orthorhombic NaB(OH)4 (space group #19) / DFT-r2SCAN / shear modulus μ 18.6 GPa / Young's modulus of elasticity 48.0 GPa / Poisson's ratio σ 0.29 / theoretical density 2.08 g/cm³ / bulk modulus (K) 36.7 GPa / universal anisotropy index A^U 0.48; vs experimental value: NaB(OH)4 (P-1): density 1.91 g/cm³ (293 K)
tetragonal SrPdAuGa2 (space group #129) / DFT-r2SCAN / shear modulus μ 23.6 GPa / Young's modulus of elasticity 64.5 GPa / Poisson's ratio σ 0.37 / theoretical density 8.52 g/cm³ / bulk modulus (K) 81.4 GPa / universal anisotropy index A^U 0.75
rhombohedral Ca3PbI8 (space group #166) / r²SCAN+rVV10 / shear modulus μ 7.4 GPa / Young's modulus of elasticity 18.8 GPa / Poisson's ratio σ 0.28 / theoretical density 4.52 g/cm³ / bulk modulus (K) 13.6 GPa / universal anisotropy index A^U 0.59
orthorhombic LaYGa3 (space group #63) / DFT-r2SCAN / shear modulus μ 54.8 GPa / Young's modulus of elasticity 131 GPa / Poisson's ratio σ 0.20 / theoretical density 6.06 g/cm³ / bulk modulus (K) 72.1 GPa / universal anisotropy index A^U 0.11
tetragonal Ba5Zn3 (space group #123) / r²SCAN+rVV10 / shear modulus μ 10.5 GPa / Young's modulus of elasticity 25.8 GPa / Poisson's ratio σ 0.23 / theoretical density 4.58 g/cm³ / bulk modulus (K) 16.0 GPa / universal anisotropy index A^U 0.35
cubic Tm3Ni6Si2 (space group #229) / DFT-r2SCAN / shear modulus μ 80.2 GPa / Young's modulus of elasticity 201 GPa / Poisson's ratio σ 0.26 / theoretical density 9.47 g/cm³ / bulk modulus (K) 137 GPa / universal anisotropy index A^U 0.24
orthorhombic Ca2VO4 (space group #55) / r²SCAN+U / shear modulus μ 80.3 GPa / Young's modulus of elasticity 203 GPa / Poisson's ratio σ 0.27 / theoretical density 3.89 g/cm³ / bulk modulus (K) 144 GPa / universal anisotropy index A^U 0.31
tetragonal Fe2ZnGa (space group #123) / DFT-r2SCAN / shear modulus μ 43.3 GPa / Young's modulus of elasticity 118 GPa / Poisson's ratio σ 0.36 / theoretical density 8.02 g/cm³ / bulk modulus (K) 139 GPa / universal anisotropy index A^U 14